First-principles data

orthorhombic Ir6MnCr5 (No. 71) by DFT-r2SCAN => mean Bader charge (Cr) 0.96 e, mean Bader charge (Mn) 0.82 e, mean Bader charge (Ir) -0.93 e
monoclinic PbTlCs (No. 8) by DFT-r2SCAN => mean Bader charge (Cs) 0.70 e, mean Bader charge (Tl) -0.29 e, mean Bader charge (Pb) -0.41 e
monoclinic Pd4Ca4Ge3 (No. 15) by DFT-r2SCAN => mean Bader charge (Ca) 1.38 e, mean Bader charge (Pd) -0.96 e, mean Bader charge (Ge) -0.56 e
triclinic C14H19N (No. 2) by r2SCAN+rVV10 => mean Bader charge (C) 0.04 e, mean Bader charge (H) 0.03 e, mean Bader charge (N) -1.08 e
CsCl-type RhGd by DFT-r2SCAN => mean Bader charge (Gd) 1.43 e, mean Bader charge (Rh) -1.43 e
orthorhombic BiTi3 (No. 63) by DFT-r2SCAN => mean Bader charge (Ti) 0.52 e, mean Bader charge (Bi) -1.55 e
monoclinic ZnCoSb6 (No. 12) by r2SCAN+rVV10 => mean Bader charge (Co) -0.22 e, mean Bader charge (Zn) 0.26 e, mean Bader charge (Sb) -0.01 e
tetragonal Mn2BaSb2 (No. 139) by r2SCAN+rVV10 => mean Bader charge (Ba) 1.35 e, mean Bader charge (Mn) 0.65 e, mean Bader charge (Sb) -1.33 e